First-principles data

SCAN predicts that LaCrGa3 (space group Pm-3m) has a ρ of 6.50 g/cm3 and a density of states at the Fermi level of 0.39 per eV per atom.
r2SCAN+U predicts that hexagonal FeAlRh2O6 (space group P-6m2, no. 187) has a ρ of 6.17 g/cm3 and a decomposition energy (negative if stable) of 50 meV per atom.
DFT-r2SCAN gives Sc2CrMoN5 (space group P-1) a ρ of 5.03 g/cm3, a decomposition energy (negative if stable) of 155 meV per atom and a cohesive energy Ec of 5.74 eV/atom.
r2SCAN+rVV10 gives CuSeS3 (space group P21) a ρ of 3.75 g/cm3, a decomposition energy (negative if stable) of 28 meV per atom, a cohesive energy Ec of 3.31 eV/atom and a density of states at the Fermi level of 0.33 per eV per atom.
r2SCAN+U gives Ni2SiO5 (space group C2) a ρ of 3.80 g/cm3 and a decomposition energy (negative if stable) of 16 meV per atom.
DFT-r2SCAN gives hexagonal WOs3 (space group P63/mmc, no. 194) a ρ of 21.68 g/cm3, a decomposition energy (negative if stable) of -4 meV per atom, a cohesive energy Ec of 8.13 eV/atom and a density of states at the Fermi level of 0.79 per eV per atom.
DFT-r2SCAN predicts that tetragonal Ir2CoAl (space group P4/mmm, no. 123) has a ρ of 14.79 g/cm3, a decomposition energy (negative if stable) of 82 meV per atom, a cohesive energy Ec of 6.06 eV/atom and a density of states at the Fermi level of 0.51 per eV per atom.
DFT-r2SCAN predicts that orthorhombic ZnHf2O5 (space group Cmc21, no. 36) has a ρ of 9.44 g/cm3, a decomposition energy (negative if stable) of 151 meV per atom and a cohesive energy Ec of 6.66 eV/atom.